First-principles data

beta-gallium oxide, Li_Ga, charge -1, spin 1/2, on the Ga site with 4 O at a mean 1.84 Å, about Cs symmetry, nucleus: Ga with 4 O at 1.78 to 1.88 Å, 3.48 Å from the atom with the most spin, mean of 2 alike
functional: PBEsol on HSE06 geometries
remark: the isotropic part lacks core polarization
isotropic hf interaction constant a of ⁶⁹Ga: -17.2 MHz
b(⁶⁹Ga) (axial hf term, A∥ = a + 2b): 0.12 MHz